| Compound | Symmetry | Method | Lattice parameter a [Å] | b-axis length [Å] | Unit cell dimension c [Å] | Volumetric mass density [g/cc] | avg. NN distance r_NN [Å] | Conventional unit cell angle β [degrees] |
|---|---|---|---|---|---|---|---|---|
| Cr2Ta2C3 | C2/m, #12 | DFT-r2SCAN | 10.33 | 3.018 | 5.148 | 11.01 | 2.022 | 109.4 |